DFT results

| compound | symmetry | system | method | remark | result |
|---|---|---|---|---|---|
| Si4GeSn3 | P3m1 | In substituting for Sn (site 1 of 3), 16.7% In | HSE06 | - | density of states within about 0.4 eV of the Fermi level 0.128 states/eV per atom |
| Ge2HgS2(11-20) surface | R-3m | 5.4 Å thick film | SCAN+rVV10 | - | ionization energy 5.59 eV |
| Mg2PbSnSe4 | Pmm2 | neutral Se vacancy (site 1 of 4), 32-atom cell, from the pure elements | SOGGA11 | - | formation energy 2.67 eV |
| Cs2KHSe2O8 | C2/m | - | LAK | doubtful | hole mass (harmonic mean over directions) 5.619 m_e |
| Cu3Au-type Cu3Pt | - | - | TM | - | density of states within about 0.4 eV of the Fermi level 0.448 states/eV per atom |
| Br3LiSn(010) surface | P21/m | 8.6 Å thick film | PET-OMat-S (machine-learned potential) | - | surface energy 0.08 J/m2 |
| Al3As2Ga3N4 | P3m1 | substitutional Pb impurity at the Al site (next to 3 N), 1-in-9 replacement | optB88-vdW | - | density of states within about 0.4 eV of the Fermi level 0.090 states/eV per atom |
| rutile GeO2 | - | substitutional H impurity at the O site, 1-in-16 replacement | r2SCAN+rVV10 | - | substitution energy 5.70 eV |